Computed values

We ran rev-vdW-DF2 on BH₃(ads) → BH₂(ads) + H(ads) on the Rh(100) surface (remark: not checked against measurements) and found that its reaction energy (each species adsorbed separately) is -0.45 eV. We ran optB88-vdW//rev-vdW-DF2 on the reaction Hf(cyclo[CCHCHCHCH])(NH)Cl* → Hf(NH)Cl* + cyclo[CCHCHCHCH]* on Hf/N-terminated HfN(100) (remark: this method puts whole depositions too far uphill) and found that its reaction energy (each species adsorbed separately) is 1.05 eV. When the reaction Si-O + H2 → Si-H + H-O of one molecule with one Si-O bond in compacted amorphous SiO₂ (one representative site, d(Si–O) = 1.63 Å, ∠Si–O–Si = 131°, attacked Si bound to 4 O, leaving O to 2 Si) is calculated with r2SCAN+rVV10 (remark: this method missed its lab check on reaction energies; the glass is a bond-switching model), the reaction energy (from the free gas and the empty glass, negative if favourable) is 1.77 eV. When the reaction CHC(O)CCHCO* → CHC(O)CCHC* + O* on Ir(100) is calculated with RPBE//rev-vdW-DF2 (remark: not checked against measurements), the reaction energy (each species adsorbed separately) is 0.27 eV. When HI decomposition (HI* → H* + I*) over Cl-modified Ru(0001) with 6.9 Cl adatoms per nm² (surface cell area 1.02 nm²) is calculated with r2SCAN+rVV10//rev-vdW-DF2 (remark: not checked against measurements), the reaction energy (each species adsorbed separately) is -1.36 eV.